{"compound": "alpha-quartz SiO2", "space_group": "P3221", "system": "interstitial Ir, charge +1, spin 1, about C2 symmetry", "method": "HSE06", "net spin on all the Ir atoms [electrons]": 1.69, "net spin on all the O atoms [electrons]": 0.30, "net spin on all the Si atoms [electrons]": 0.00}